crystal & space group & case & theory & remark & result \\
\hline
amorphous multicomponent oxide with In, Ga and Zn cations in a mole ratio of 1:1:2 & - & O atom (bonded to 1 Ga and 2 Zn; 3.77 Å from the defect) at interstitial H (charge +1; as a hydroxyl; nearest metals Ga at 2.5 Å, Zn at 2.6 Å, Zn at 2.6 Å, Ga at 2.7 Å and In at 2.7 Å) & r²SCAN & not checked against measurements; a learned potential made the glass; without the cell's charged background, about 0.2 eV higher per unit of positive charge; with the core hole its sign may differ & initial-state O 1s binding-energy shift (relative to its element's mean in the defect-free film) -0.48 eV; initial-state O 1s binding-energy shift (relative to the same atom without the defect) 0.18 eV \\
CH3NH2 adsorbed on CoAl(110) exposing both Al and Co atoms & - & - & RPBE//rev-vdW-DF2 & the same calculation in rev-vdW-DF2 missed its lab check & adsorption energy (negative if bound) -0.49 eV; formation energy (against CH4(g), NH3(g) and H2(g)) 0.67 eV \\
amorphous multicomponent oxide with In, Ga and Zn cations in a mole ratio of 2:1:1 & - & In atom (bonded to 6 O; 2.99 Å from the defect) at an O vacancy holding two H (charge +2; as one H on metal and a hydroxyl; the missing O was bonded to 1 In, 1 Ga and 2 Zn; nearest metals In at 1.8 Å, Zn at 2.0 Å, Zn at 2.2 Å, Ga at 2.4 Å and Zn at 3.6 Å) & HSE06 on r2SCAN geometries & such values missed their lab check, which had only other elements; a learned potential made the glass & quadrupole coupling C_Q of ¹¹⁵In 154 MHz \\
amorphous InGaZnO4 of low density (5.53 g/cm³) & - & In atom (bonded to 5 O; 3.81 Å from the defect) at interstitial H (charge -1; as H on metal; nearest metals In at 1.9 Å, In at 2.0 Å, In at 3.6 Å, In at 3.7 Å and In at 3.7 Å) & LAK on r2SCAN geometries & such values missed their lab check, which had only other elements; a learned potential made the glass; usually not the lowest form at this charge & quadrupole coupling C_Q of ¹¹⁵In 146 MHz \\
zinc-blende silicon carbide & - & substitutional scandium on the silicon site, growth conditions chosen to minimise the dopant's formation energy, chemical potentials of -1.22 eV (Sc) and -0.53 eV (Si) referenced to the elements & r2SCAN with HSE06 band edges & not checked against measurements & formation energy with Fermi level at valence band top (charge -1) 4.44 eV; formation energy with Fermi level in mid gap 3.32 eV \\
amorphous HfO2 with 6.7×10¹⁴ OH/cm² & - & reaction O-H* + SiMe3Cl → O-SiMe3* + HCl (SiMe3Cl = chlorotrimethylsilane), A = 1.19 nm², P = 10 Pa & transition-state theory on HSE06-D3(BJ)//r2SCAN+rVV10 & r2SCAN+rVV10 missed its lab check on sticking probabilities; a lower path may exist; one patch of a glass that a learned potential made & Arrhenius activation energy of the reaction from the adsorbed state (250 °C) 0.98 eV; log10 of the rate constant of the reaction from the adsorbed state in s⁻¹ (250 °C) 2.6; log10 of the reaction probability per collision (250 °C) -4.8 \\
vanadium (V) & No. 229 & H_i diffusion & RPBE on rescaled r2SCAN geometries & the same calculation in r2SCAN missed its lab check on activation energies; run without spin, though r2SCAN would give the crystal moments & migration barrier for diffusion in three dimensions (without zero-point energy) 0.10 eV; migration barrier for diffusion in three dimensions (with zero-point energy from r2SCAN) 0.05 eV \\
a-GaZnO (Ga:Zn = 1:5) & - & O atom (bonded to 2 Ga and 2 Zn; 3.92 Å from the defect) at interstitial H (charge +1; as a hydroxyl; nearest metals Zn at 2.6 Å, Zn at 2.7 Å, Zn at 2.8 Å, Zn at 3.0 Å and Zn at 3.0 Å) & r²SCAN & such values missed their lab check; a learned potential made the glass; includes a lasting rearrangement of the glass; the sign means little, as η is near 1 & quadrupole coupling C_Q of ¹⁷O 2.74 MHz; field-gradient asymmetry η 0.96 \\
the reaction CH3CH2CH2C* → CH3CH2CHC* + H* on Al-terminated Al3Ti(110) & - & - & rev-vdW-DF2 & this method missed its lab check & activation barrier from the adsorbed reactant 0.58 eV \\
a single Cu adatom on Co(0001) under 1.5% of biaxial tension & - & - & RPBE & - & distance to the nearest Co atom (at its lowest site) 2.44 Å; height above the clean surface's outermost atom (at its lowest site) 1.93 Å; Bader charge (at its lowest site) -0.02 e; magnitude of its Hirshfeld spin moment (at its lowest site) 0.09 μB; energy in the hcp hollow less that in the fcc hollow -0.023 eV \\
layered hexagonal GaN alloyed with Sr and Ti (8.33% and 8.33% of the cation sublattice, respectively), flat layers imposed & - & fully relaxed, single Ga40Sr4Ti4N48 SQS & r2SCAN+rVV10 & - & mean Bader charge of Ga 1.67 e; mean Bader charge of Sr 1.41 e; mean Bader charge of Ti 2.07 e; mean Bader charge of N -1.68 e \\
CH2CH2CH2CHCH ring adsorbed on Al/Sc-terminated Al3Sc(111) & - & - & detailed balance with unit sticking on optB88-vdW//rev-vdW-DF2 & the same calculation in rev-vdW-DF2 missed its lab check on binding energies & log10 of the desorption rate constant in s⁻¹ (200 °C) 9.0; log10 of the desorption rate constant in s⁻¹ (300 °C) 10.5; log10 of the desorption rate constant in s⁻¹ (400 °C) 11.5 \\
reaction IrCp(CO)2* + H* → Ir(CO)2* + CpH* on Ir(111) & - & - & harmonic transition-state theory on r2SCAN+rVV10//rev-vdW-DF2 & the same calculation in rev-vdW-DF2 missed its lab check on barriers; the saddle is only one stage's, and another may be higher; a lower path, on which other bonds change too, may exist; DFT didn't follow the whole path & log10 of the forward rate constant in s⁻¹ (200 °C, per site at unit coverages) -0.6; log10 of the forward rate constant in s⁻¹ (300 °C, per site at unit coverages) 1.9; log10 of the forward rate constant in s⁻¹ (400 °C, per site at unit coverages) 3.6; log10 of the backward rate constant in s⁻¹ (300 °C, per site at unit coverages) 4.4 \\
TaCl4(ads) → TaCl3(ads) + Cl(ads) on ε-TaN(10-11) (N termination) & - & - & RPBE//rev-vdW-DF2 & - & activation barrier from the adsorbed reactant 0.17 eV \\
Ta2Se3 & No. 11 & relaxed using the r2SCAN functional, b the shortest axis and c the longest & r2SCAN + Boltzmann transport with a constant mean free path & this method missed its lab check; the bands' parts of the mean Hall coefficient nearly cancel, so unequal scattering could change even its sign; so anisotropic that a polycrystal's value can lie far from the mean & apparent carrier density from the size of the mean Hall coefficient at 295 K 1.72 ×10²² cm⁻³; Hall mobility at 295 K per nm of mean free path 0.954 cm²/(V s) \\
zinc-blende SiGe & F-43m & interstitial Zn, an ordered alloy, in its lowest form at each charge & HSE & not checked against measurements & relaxation volume (charge 0) 13.9 Å³; slope of the formation energy with tensile biaxial strain in the (001) plane (charge 0) -96 meV/%; slope of the formation energy with tensile strain under uniaxial stress along [110] (charge 0) -46 meV/% \\
gallium nitride (GaN) & - & iridium in an interstitial position, total magnetic moment 1 μB for q = 0 and 0 μB for q = -1 & r2SCAN + one-dimensional multiphonon theory with HSE06 coupling & other routes probably dominate; such values missed their lab check badly, and real capture can be far faster & direct multiphonon capture cross-section at 300 K (electron capture at charge 0) 4.1e-18 cm² \\
AlIn3As4 & No. 215 & substitutional zinc on the indium site, ordered alloy & DD-RSH-CAM & - & distance from the Zn atom to its nearest neighbour, As (charge -1) 2.49 Å; displacement of the Zn atom from the lattice site (charge -1) 0.01 Å \\
the transition state of the gas-phase protolysis Ir(Me-amd)(CO)2 + N2H4 → Ir(NH2NH)(CO)2 + HMe-amd & - & singlet path; HMe-amd: N,N'-dimethylacetamidine, Me-amd: N,N'-dimethylacetamidinate & ωB97X-D3(BJ) & - & Ir-N distance (breaking bond) 2.11 Å; Ir-N Mayer bond order (breaking bond) 0.48; H-N distance (breaking bond) 1.29 Å; H-N Mayer bond order (breaking bond) 0.56; Ir-N distance (forming bond) 2.09 Å; Ir-N Mayer bond order (forming bond) 0.63 \\
clean InN (10-10) & - & reaction Al(CH3)3(g) → Al(CH3)2* + CH3* (dissociative adsorption; Al(CH3)2 goes to the N atom and CH3 to the In atom) at two bonded surface atoms (bare In and bare N), 1.61 nm² simulation cell & rev-vdW-DF2//r2SCAN+rVV10 & not checked against measurements & adsorption energy before reaction (negative if bound) -2.05 eV; reaction energy (from the separated reactants to the product) -2.60 eV \\
interstitial O in amorphous In-Ga-Zn oxide (In:Ga:Zn = 1:3:6) & - & at a site where it rests at charge 0 as a peroxide ion, with O bonded to Zn at 1.92 Å, Zn at 1.95 Å, Zn at 2.24 Å, and O bonded to Zn at 1.98 Å, Zn at 2.10 Å & HISS & a learned potential made the glass; not checked against measurements, and a related check on crystals missed; a single hole may be bound too weakly; one site in one model; includes a lasting rearrangement of the glass & effective correlation energy U -1.18 eV \\
β-Si3N4 & P63/m & Mg on Si's site next to a vacancy of N, on the N site with 3 Si neighbours at a mean 1.74 Å, net spin 1 μB at charge -2 and 0 μB at charge -3 & HISS & the pair isn't bound at some charges; such values missed their lab check & emission width at 0 K (hole capture at charge -3) 0.58 eV \\
gas-phase ion-pair formation e⁻ + CH2=C=O → CH2C⁺ + O⁻ + e⁻ & - & parent molecule: ketene & PBE0-D3(BJ)//ωB97X-D3(BJ) & not checked against measurements & thermochemical threshold energy at 0 K 17.30 eV \\
BH2OC(CF3)(CHC(CF3)(O))* → BHOC(CF3)(CHC(CF3)(O))* + H* on Rh(211) & - & - & optB88-vdW//rev-vdW-DF2 & not checked against measurements & reaction energy (each species adsorbed separately) -0.25 eV \\